Calculations on CoLuC2 (P4/nmm, #129) with AM05 (remark: doubtful: it includes the strain energy of another functional's geometry) yield a ΔHf of -0.35 eV atom⁻¹.